DFT results

1. orthorhombic NiCoB (space group #69): PET-OMat-S (machine-learned potential) formation energy from the elements -0.26 eV atom⁻¹
2. tetragonal K₃TaNb₂O₉ (space group #123): PBEsol lowest Γ-point phonon frequency excluding acoustic modes (imaginary reported as negative) -178.9 1/cm